DFT results

At the r²SCAN+rVV10 level, a shorted capacitor of tetragonal (P4mm) BaTiO3 (001) between TiC(001) electrodes (16 cation planes thick, ending in TiO2 below and BaO above, rock-salt TiC strained to fit the film, abrupt single-domain model, polarized away from the top interface) (remark: not checked against measurements; the electrode is strained by up to 8.2%; sensitive to the k-mesh; carriers spilled into the film in r2SCAN+rVV10, so barriers and fields reflect a pinned band edge, not the interface) shows an electric displacement field in the film's middle of 33.8 μC/cm².
According to r²SCAN+rVV10, an MFM capacitor of tetragonal (P4mm) BaTiO3 (001) with its Co-terminated CoAl(001) top and bottom electrodes shorted (tFE = 17 cation layers, BaO-terminated, CoAl (CsCl type) strained to the FE lattice, sharp interfaces, single domain) (remark: not checked against measurements; sensitive to spin; carriers spilled into the film in r2SCAN+rVV10, so barriers and fields reflect a pinned band edge, not the interface) has an electric displacement field in the film's middle of 24.7 μC/cm².
According to r²SCAN+rVV10, FE BaTiO3 (tetragonal, P4mm, (001) orientation) contacted on both sides by TiN(001) electrodes shorted together (16 cation planes thick, ending in TiO2 below and BaO above, rock-salt TiN strained to fit the film, abrupt single-domain model, polarized away from the top interface) (remark: not checked against measurements; the electrode is strained by up to 6.1%; carriers spilled into the film in r2SCAN+rVV10, so barriers and fields reflect a pinned band edge, not the interface; rough, as the potential in the film isn't linear) has an electric displacement field in the film's middle of 34.7 μC/cm².
According to r²SCAN+rVV10, a shorted metal-ferroelectric-metal structure of Pca2_1 Hf0.5Zr0.5O2(001) with Ti-terminated TiN(111) as top and bottom electrodes (8 cation planes thick, ordered alloy, rock-salt TiN strained to fit the film, abrupt single-domain model, polarization counted from cubic fluorite, with Ti in place of all the outermost cations at its top interface, polarized toward the top interface) (remark: not checked against measurements; sensitive to spin; the film became distorted at an interface) has an electric displacement field in the film's middle of 51.1 μC/cm².
According to r²SCAN+rVV10, a P4mm PbTiO3(001) slab between two SrO-terminated SrRuO3(001) electrodes held at the same potential (17 cation planes thick, ending in TiO2, cubic perovskite SrRuO3 strained to fit the film, abrupt single-domain model, with Hf in place of all the outermost cations at its top interface, polarized away from the top interface) (remark: not checked against measurements; sensitive to spin; carriers spilled into the film in r2SCAN+rVV10, so barriers and fields reflect a pinned band edge, not the interface) has an electric displacement field in the film's middle of 62.3 μC/cm².